Task: estimate the r2SCAN result for ordered InAs0.4Sb0.6 (R3m) (remark: without LO-TO splitting).
Answer: maximum zone-center phonon frequency (no LO-TO splitting) 213 1/cm

Task: estimate the HSEsol result for BeZn3S4 (P-43m) (ε_[001] = +1.6%, uniaxial).
Answer: computed energy band gap 3.83 eV

Q: What does TM give for Zn3PbTe4 (P-43m)?
A: The formation energy per atom is -0.18 eV per atom.

Q: What does rVV10 give for ordered Ba0.5Sr0.5PbBr4 (P-1)?
A: The computed energy band gap is 2.74 eV.

Q: What does r2SCAN give for CuPt-ordered Ga2AsSb (R3m)?
A: The softest optical mode frequency at q = 0 (negative if unstable) is 53.38 1/cm, the average lattice thermal conductivity at 300 K is 23.81 W/(m K), the phonon thermal conductivity perpendicular to the c-axis at 300 K is 24.68 W/(m K), the c-axis lattice thermal conductivity at 300 K is 22.09 W/(m K) and the directionally averaged lattice thermal conductivity at 300 K without isotope scattering is 24.35 W/(m K).

Task: estimate the r²SCAN+D3(BJ)-ATM result for HgHfCl6 (R-3) (+3% uniaxial strain along [0001]).
Answer: softest optical mode frequency at q = 0 (negative if unstable) 46.39 1/cm, ε_∞ (isotropic average) 4.133, polarization-averaged long-wavelength refractive index 2.033 and refractive index difference n_e − n_o 0.075

Task: estimate the PET-OMat-S (machine-learned potential) result for CrPdFe4 (F-43m).
Answer: bulk modulus 140 GPa

Task: estimate the r2SCAN result for TiNiSi4 (R-3m) (ε_[11-20] = +1.5%, uniaxial).
Answer: near-Fermi-level density of states (DOS, window half-width ≈ 0.2 eV) 0.328 states/eV per atom, energy relative to the unstrained structure 1.767 meV/atom and longitudinal stress in uniaxial tension (+) or compression (−) 2.514 GPa

Q: What does LDA give for La3AuGa2 (P4/mmm) (biaxial ε_∥ = -1.5%, (001) plane)?
A: The near-Fermi-level density of states (DOS, window half-width ≈ 0.2 eV) is 0.877 states/eV per atom, the energy relative to the unstrained structure is 2.393 meV/atom and the mean in-plane normal stress in the tension-positive convention is -0.669 GPa.

Q: What does HSE06 give for LaTi3 (Cmmm) (remark: doubtful: it relaxed to a cell whose proportions differ from the given one's by over 8%)?
A: The softest optical mode frequency at q = 0 (negative if unstable) is 48.57 1/cm.

Q: What does vdW-DF-cx give for Sr2CdAgIn2 (Cm)?
A: The near-Fermi-level density of states (DOS, window half-width ≈ 0.4 eV) is 0.462 states/eV per atom and the ΔH_mix relative to SrAgIn (Imm2) and SrCdIn (Imm2) is -4.114 meV/atom.

Q: What does HSE06 give for TiCuAl4 (Amm2) (remark: doubtful: it includes the strain energy of another functional's geometry)?
A: The formation energy per atom is -0.29 eV per atom.

Task: estimate the PBEsol result for RuAl (P213) (on the lattice of PtAl).
Answer: near-Fermi-level density of states (DOS, window half-width ≈ 0.2 eV) 0.821 states/eV per atom

Q: What does PET-OMat-S (machine-learned potential) give for Sn3Si6C (Imm2) (biaxial ε_∥ = +1%, (001) plane)?
A: The energy relative to the unstrained structure is 1.630 meV/atom and the mean in-plane normal stress in the tension-positive convention is 1.191 GPa.

Task: estimate the HSEsol result for BaSrCuO2Se (I4/mmm) (biaxial ε_∥ = +1.5%, (001) plane).
Answer: computed energy band gap 0.00 eV

Task: estimate the GAM result for TiWRhAl3 (Amm2).
Answer: volume per atom 14.8 Å³ per atom

Task: estimate the PBEsol result for ordered BeMg0.5Hg0.5Se2 (I-4).
Answer: C13 49.97 GPa, C33 76.62 GPa, C44 36.85 GPa, Voigt-Reuss-Hill Poisson ratio ν_VRH 0.306, longitudinal wave velocity of the polycrystalline aggregate 4.290 km/s and shear sound speed (polycrystalline) 2.268 km/s

Task: estimate the TM result for Ag2TeBr6 (R-3).
Answer: computed minimum vertical band gap 2.029 eV

Q: What does HLE17 give for CsMg4SbBi2 (P4/mmm)?
A: The m_e* is 0.30 m_0.

Task: estimate the r2SCAN result for GeSi5 (Imm2) (-2.25% strain along [010], no Poisson relaxation).
Answer: energy relative to the unstrained structure 6.465 meV/atom and longitudinal stress in uniaxial tension (+) or compression (−) -4.528 GPa

Task: estimate the LDA result for IrAsTe (P2_13).
Answer: ε_∞ (isotropic average) 19.92, polarization-averaged long-wavelength refractive index 4.463 and refractive index difference n_e − n_o 0.000

Task: estimate the r2SCAN result for chalcopyrite silver aluminum disulfide (biaxial ε_∥ = +1.2%, (110) plane) (remark: without LO-TO splitting).
Answer: maximum zone-center phonon frequency (no LO-TO splitting) 436 1/cm

Q: What does MS1 give for TiCoAl (I4mm)?
A: The near-Fermi-level density of states (DOS, window half-width ≈ 0.2 eV) is 0.963 states/eV per atom and the Fermi-surface average of v_F is 2.120 10⁵ m/s.

Q: What does PET-OMat-S (machine-learned potential) give for TaZnBi (I4/mmm)?
A: The volume per atom is 21.3 Å³ per atom.